Q: What does PBEsol give for a P substitutional on Te (P_Te) in a sheet of InGeTe3 (4.17% P-doped)?
A: The work function Φ is 5.25 eV.

Q: What does r2SCAN give for a (0 0 1)-oriented Au8CuIn2 surface (space group Immm, No. 71) (film thickness 11.8 Å)?
A: The work function Φ is 4.56 eV.

Q: What does PBEsol give for a (100) slab of CaAuGa (roughly 8 angstroms thick, using the ordered phase's crystallographic axes, outermost calcium atoms replaced by barium)?
A: The work function Φ is 2.18 eV.

Q: What does SOGGA give for an O substitutional on F (O_F) in a sheet of AcFBrI (1 in every 9 substituted) (remark: doubtful)?
A: The work function Φ is 6.71 eV.

Task: estimate the rev-vdW-DF2 result for an ultrathin sheet of HfZr2TiTe8 (space group P2/m, No. 10) (layer count 1) (remark: doubtful).
Answer: work function Φ 5.04 eV

Q: What does PBEsol give for a (1 1 0)-oriented Pd2Au3CuSn6 surface (space group C2/m, No. 12) (film thickness 4.1 Å)?
A: The work function Φ is 4.19 eV.

Q: What does rev-vdW-DF2 give for a (0 1 0)-oriented In3B2PAs4 surface (space group Imm2, No. 44) (film thickness 7.6 Å)?
A: The work function Φ is 4.57 eV.

Q: What does PBEsol give for a (1 0 1)-oriented MgSc4Al5 surface (space group P4/mmm, No. 123) (film thickness 6.2 Å)?
A: The work function Φ is 3.80 eV.

Q: What does HSE06 give for a (0 1 0)-oriented MgTi5N6 surface (space group C2/m, No. 12) (film thickness 8.9 Å)?
A: The work function Φ is 3.14 eV.

Task: estimate the HSE06 result for a (001) slab of Hf2CoNi6 (roughly 12 angstroms thick, using the ordered phase's crystallographic axes, outermost nickel atoms replaced by platinum) (remark: doubtful).
Answer: work function Φ 5.19 eV

Task: estimate the r2SCAN result for a (0 0 1)-oriented Fe2Pt2PdNi2 surface (space group C2/m, No. 12) (film thickness 11.7 Å).
Answer: work function Φ 4.30 eV

Q: What does r2SCAN give for a (1 1 0)-oriented V5Mo4 surface (space group I4/mmm, No. 139) (film thickness 12.9 Å)?
A: The work function Φ is 4.73 eV.

Q: What does r2SCAN give for the (110) surface of Y5PdTe4 (space group I4/m) (13.4 Å film)?
A: The work function Φ is 3.33 eV.

Q: What does HSE06 give for a (1 0 0)-oriented Au2PdSn surface (space group I-4m2, No. 119) (film thickness 6.1 Å)?
A: The work function Φ is 4.70 eV.

Task: estimate the PBEsol result for a (11-20)-oriented SrLaIn surface (space group P6_3/mmc, No. 194) (film thickness 11.2 Å).
Answer: work function Φ 3.16 eV

Task: estimate the r²SCAN+rVV10 result for a (1 1 0)-oriented Zr2Ni2GaSb surface (space group I-42d, No. 122) (film thickness 6.3 Å).
Answer: work function Φ 3.97 eV

Task: estimate the SG4 result for a (1 1 0)-oriented Zr2InAl surface (space group Pmmm, No. 47) (film thickness 5.0 Å).
Answer: work function Φ 4.13 eV

Q: What does HSE06 give for a (0 0 1)-oriented Ba4InO surface (space group I4_1/a, No. 88) (film thickness 9.0 Å)?
A: The work function Φ is 2.02 eV.

Q: What does LDA give for a (10-10)-oriented RhCo2NiAl4 surface (space group R-3m, No. 166) (film thickness 5.9 Å)?
A: The work function Φ is 4.42 eV.

Task: estimate the r2SCAN result for a (0 1 0)-oriented Mg2HfZr3N6 surface (space group C2/m, No. 12) (film thickness 9.5 Å).
Answer: work function Φ 2.88 eV

Q: What does HSE06 give for a (1 0 0)-oriented YZnSn2 surface (space group P4/nmm, No. 129) (film thickness 6.5 Å)?
A: The work function Φ is 4.22 eV.

Q: What does HSE06 give for a (0 1 0)-oriented CaNbBi2O8 surface (space group Cmmm, No. 65) (film thickness 7.1 Å)?
A: The work function Φ is 6.25 eV.

Q: What does r²SCAN+SOC give for a (10-10)-oriented YIrBi surface (space group P-62m, No. 189) (film thickness 6.6 Å)?
A: The work function Φ is 3.19 eV.

Q: What does HSE06 give for the (11-20) surface of La2AgSi3 (space group P-6m2) (6.3 Å film)?
A: The work function Φ is 3.78 eV.